{"compound": "amorphous Si3N4 with 4.3 F and 4.3 NH per nm²", "system": "etch step (*N)2SiF2 + ClF3(g) → (*N)SiF3 + *N(ClF2) (ClF3 breaking the Si-N back bond; once the site has reacted with 1 HF), at the Si that starts bonded to F at 1.58, F at 1.58, N at 1.72 and N at 1.74 Å, whose 1.72 Å bond breaks, 1.16 nm² cell", "method": "HSE06-D3(BJ)//r2SCAN+rVV10", "remark": "its edge-sharing tetrahedra may be unusually reactive; one patch of a glass that a learned potential made; one site of one small amorphous model; the surface is metastable, as it has a lower form", "theoretical Eg of the thin slab with adsorbed products, surface states included [eV]": 4.36}
{"compound": "m-HfO2", "system": "defect pair of a W dopant on a Hf site and H at an interstitial site, total magnetic moment 2 μB for q = -1 and 1 μB for q = -2, metastable configuration at q = -1", "method": "HSE06 hybrid DFT", "remark": "the host also self-traps holes; such values missed their lab check", "PL band width W(0 K) for hole capture by the -2 state [eV]": 0.50}
{"compound": "Pca2_1 ZrO2:(La,Sc) with 6.25% La and 6.25% Sc on the cation sublattice and 3.12% charge-compensating V_O on the O sublattice", "system": "zero external stress, one special quasi-random Zr28La2Sc2O62 cell, domain-wall-free switching with interchange of the spacer and polar layers", "method": "r2SCAN+rVV10", "remark": "a more distorted form of the stress-free polar phase is lower; includes an atom's hop to another site", "mean anion shift relative to the cation sublattice [Å]": 0.487, "mean effective charge of an anion over its switching displacement [e]": -1.97}
{"compound": "BAs", "space_group": "F-43m, no. 216", "system": "O_i at the As-terminated core of the 90° Shockley partial, Burgers vector 1/6⟨112⟩, line along ⟨110⟩, glide plane (111), core structure: glide set, with the double-period reconstruction, one defect per 13.5 Å of line", "method": "r2SCAN meta-GGA", "remark": "this method missed its lab check in Si; the clean core has a lower form, which was corrected for; the core shifts or is rebuilt, so it depends on the defects' spacing; the clean dislocation would itself be charged; includes the potential of a charged line, which depends on the cell", "Eb to the dislocation, attraction positive, EF − E_VBM = 46% of Eg, q = -2 at the core and 0 in the bulk [eV]": 2.47}
{"compound": "HfF4(-111) slab", "system": "reaction Hf(hfac)* + 3 F* → Hf vacancy + HfF3(hfac)(g) at a top Hf atom (originally bonded to 6 F), 1.78 nm² supercell", "method": "RPBE//r2SCAN+rVV10", "remark": "not checked against measurements", "desorption energy of the volatile etch product [eV]": 0.72}
{"compound": "anatase-type TiO2 with Ti-site co-doping by 2 In and 1 Mo per 16 formula units", "system": "lowest in energy of the arrangements tried, relaxed to σij = 0, P-4m2 space group, indexed on the ideal anatase cell with a ≤ b", "method": "DFT-LDA", "remark": "the same calculation in r2SCAN+rVV10 missed its lab check; functionals disagree on whether it's polar", "soft-mode wavenumber along a [1/cm]": 21, "soft phonon frequency for polarization along b [1/cm]": 21, "soft-mode frequency along the c axis [1/cm]": 322, "relative contribution of the soft mode to the lattice dielectric constant along a": 0.85, "soft-mode fraction of the ionic dielectric constant along b": 0.85, "Δε_soft/ε_ion along c": 0.29}
{"compound": "Ge(001)-(2×1) with all other surface sites capped by H", "system": "reaction Ga(CH3)3(g) → Ga(CH3)2* + CH3* (dissociative adsorption; Ga(CH3)2 goes to the Ge atom and CH3 to the Sn atom) at neighbouring atoms of two dimers in one row (bare Ge and bare Sn), 2.56 nm² supercell", "method": "r2SCAN+rVV10", "remark": "this method missed its lab check on barriers; no saddle was found", "forward barrier from the beginning of the reaction path [eV]": 0.00}
{"compound": "Sr-deficient perovskite SrZrO3 with 1 Sr-site vacancy and 2 Sr-site Y per 8 f.u.", "system": "Pm-symmetry configuration, lowest in energy of those found, stress σ = 0, pseudocubic directions with c ≥ b ≥ a", "method": "PBEsol on r2SCAN+rVV10 geometries", "remark": "not checked against measurements", "avg. Y Born effective charge (BEC, aa component) [e]": 3.87, "mean yttrium dynamical effective charge along the b axis [e]": 3.60, "average Born effective charge of Y along the c axis [e]": 3.70, "avg. Sr Born effective charge (BEC, aa component) [e]": 2.43, "mean strontium dynamical effective charge along the b axis [e]": 2.45, "average Born effective charge of Sr along the c axis [e]": 2.55}
{"compound": "fragmentation of surface-bound CH3C(CH2)N into CH3CN and CH2 adsorbates on Si-terminated CoSi2(111) after preadsorption of 2.7 × 10¹⁴ Co atoms/cm²", "system": "supercell area of 1.12 nm²", "method": "RPBE//rev-vdW-DF2", "ETS − EIS, with the adsorbed reactant as initial state [eV]": 1.19, "reverse barrier height, Eb,rev, from products at infinite separation on the surface [eV]": 0.60, "ΔEa,app (covered − clean), with gas-phase reference states [eV]": -0.24}
{"compound": "monoclinic ZrO2", "space_group": "P21/c, no. 14", "system": "Mn dopant on a Zr site, charge +2, spin 1/2, about C1 symmetry, nucleus: O with 1 Mn at 2.00 Å and 2 Zr at 2.33 to 2.50 Å, 2.0 Å from the atom with the most spin", "method": "HSE06 hybrid DFT", "remark": "the ground state is unsure; may be spin-contaminated", "¹⁷O A_iso [MHz]": 59.3, "¹⁷O dipolar hyperfine coupling T (A∥ = a_iso + 2T) [MHz]": 127, "eQV_zz/h at the ¹⁷O nucleus [MHz]": -13.7, "asymmetry parameter η": 0.44, "∫(ρ↑ − ρ↓) dV over the atom's Voronoi cell [electrons]": -0.940, "net s-electron spin within the atom's projector augmented-wave sphere [electrons]": -0.015}
{"compound": "Si(OH)2F-OSi(OH)3 cluster model of SiO2 at the second transition state of silicon–oxygen bond scission by HF2⁻ in aqueous medium", "system": "no further explicit waters, etchant at 1 mol/L, associative path; at this point: Si-O breaks and H transfer", "method": "B3LYP-D4/C-PCM", "Si–O_LG distance (LG: leaving group) [Å]": 2.209, "modulus of the imaginary frequency ωi [1/cm]": 204}
{"compound": "Mg substituting for Co at the coincidence interface of Si-terminated CoSi2(111) with N-terminated WC-type TaN(0001)", "system": "substituting for Co 0.8 Å from the interface plane, one solute atom per 0.86 nm², matched at 7:12 surface cells, rotated by 10.9°, TaN strained by -2.2% and -2.2%", "method": "r2SCAN meta-GGA", "remark": "not checked against measurements; an idealized interface, with no sites tried inside the TaN; may depend strongly on the coverage; a lower structure may exist; the clean interface may be only metastable; the solute relaxes over 1 Å off that site", "segregation energy from its most stable form, off the lattice sites beside an empty Co site, in bulk CoSi2 (negative if bound) [eV]": -3.07}
{"compound": "CH3O on acac-precovered Ru(0001) (2.5 acac/nm²)", "system": "1.59 nm² cell, acac: acetylacetonate", "method": "rev-vdW-DF2", "net atoms-in-molecules (AIM) charge of the adsorbate [e]": -0.53, "ΔWF on adsorption [eV]": -0.14, "top harmonic vibrational frequency of the adsorbed species [1/cm]": 2962}
{"compound": "fluorinated wurtzite ZnO(10-10) with 11.9 F per nm²", "system": "surface Zn atom (bonded to 3 F and O, and to Cl of the adsorbate; 1.3 Å below the adsorbate-free surface's top heavy atom) beside reacted TaCl5 (split into Cl4Ta (on F, O and Zn) and Cl (on Zn)), at a coverage of 0.75/nm²", "method": "PBEsol ΔSCF on r2SCAN+rVV10 geometries", "remark": "its lab check passed, but had no case like this; the surface is metastable, as it has a lower form; other products may be lower", "Zn 2p3/2 core-level shift with respect to the substrate line [eV]": 0.54}
{"compound": "Al(CH3)2Cl on NiAl(110), Al/Ni-terminated, precovered with EtCp at 3.0 nm⁻²", "system": "supercell area of 1.64 nm²", "method": "rev-vdW-DF2", "remark": "this method missed its lab check on clean surfaces; it may split as it lands", "ΔE_ads (negative for stable adsorption) [eV]": -0.99}
{"compound": "In-Zn-O in the amorphous phase (In:Zn at. ratio 1:2)", "system": "Zn atom (bonded to 4 O; 3.65 Å from the defect) at interstitial H (charge -1; as a hydroxyl; nearest metals Zn at 2.5 Å, Zn at 2.5 Å, In at 2.7 Å, In at 2.9 Å and Zn at 3.0 Å)", "method": "r2SCAN meta-GGA", "remark": "not checked against measurements; a learned potential made the glass; it may ionize in a larger cell; metals trap two of the electrons, and in HSE06 such forms are almost never as stable as charge +1; includes a lasting rearrangement of the glass; without the cell's charged background, about 0.2 eV higher per unit of positive charge; with the core hole its sign may differ", "ΔEB(Zn 1s, initial state) with respect to the pristine-film Zn average [eV]": -0.35, "initial-state Zn 1s core-level binding energy shift relative to the same atom in the defect-free structure [eV]": -0.17}